Calculated properties

When one impact of a neutral 25 eV Ne atom on (100)-oriented Si slab with a 2×1 reconstruction and every dimer atom singly terminated by Br (impinging along the normal, aimed 0.1 Å from the highest Si, with the line 0.77 Å from an Br atom 2.1 Å over the top and 0.10 Å from an Si atom in the top level, surface at 0 K) is calculated with PBEsol on r2SCAN geometries (remark: not checked against measurements; one trajectory, not a mean), the lasting energy change (of the relaxed slab and whatever left it, at rest, over the untouched slab and the free projectile) is 2.60 eV.